Computed values

Q: What does DFT-r2SCAN give for RhNa2H5 in Pnma, No. 62?
A: The electron effective mass m* is 0.84 mₑ.

Task: estimate the DFT-r2SCAN result for Re3Se4Br in P21/c, No. 14.
Answer: electron effective mass m* 3.00 mₑ

Task: estimate the r²SCAN+U result for Mn2MgO4 in P21, No. 4.
Answer: electron effective mass m* 1.70 mₑ

Task: estimate the r²SCAN+U result for MnAlTeO6 in C2/c.
Answer: electron effective mass m* 1.30 mₑ

Q: What does DFT-r2SCAN give for PaSmGe2O8 in I-4m2, No. 119?
A: The electron effective mass m* is 34.00 mₑ.

Q: What does DFT-r2SCAN give for FrRb2PtO4 in Immm?
A: The electron effective mass m* is 17.00 mₑ.

Task: estimate the DFT-r2SCAN result for Pu2BiK3O9 in Cm, No. 8.
Answer: electron effective mass m* 11.00 mₑ

Q: What does DFT-r2SCAN give for Sr2PH in P21/c?
A: The electron effective mass m* is 1.10 mₑ.

Task: estimate the r²SCAN+rVV10 result for C4H6O4 in P21/c, No. 14.
Answer: electron effective mass m* 4.60 mₑ

Q: What does DFT-r2SCAN give for Np2H2SeS in P-3m1?
A: The electron effective mass m* is 0.41 mₑ.

Q: What does DFT-r2SCAN give for NbFeRbS3 in P21/m, No. 11?
A: The electron effective mass m* is 0.98 mₑ.

Q: What does r²SCAN+rVV10 give for SrHBr3 in Pna21?
A: The electron effective mass m* is 0.37 mₑ.

Task: estimate the r²SCAN+rVV10 result for Hg3Tl2S4 in C2/c, No. 15.
Answer: electron effective mass m* 0.36 mₑ

Task: estimate the r²SCAN+rVV10 result for GaCu2Cl6 in P-1, No. 2.
Answer: electron effective mass m* 9.40 mₑ

Q: What does DFT-r2SCAN give for Mn2FeC6N6 in P-31m, No. 162?
A: The electron effective mass m* is 3.90 mₑ.

Q: What does r²SCAN+rVV10 give for C5H7ClN2NiO4 in Pna21, No. 33?
A: The electron effective mass m* is 5.00 mₑ.